When the band of the rock of CH3 bonded to Si (mixed with the motion of the slab's own bonds; the highest in wavenumber of 3 such; 4 modes per cell) at the reacting site before the step O-H* + HfCl4 → O-HfCl3* + HCl on α-cristobalite SiO2(101) with 2.4 OSiMe3 and 2.4 OH per nm² (1.6 nm² cell) is calculated with r2SCAN+rVV10 (remark: such values missed their lab check in r2SCAN+rVV10; one of several forms of this termination; less sure, as it couples to atoms that were held), the lowest harmonic frequency in the band is 786 cm-1 and the highest harmonic frequency in the band is 850 cm-1.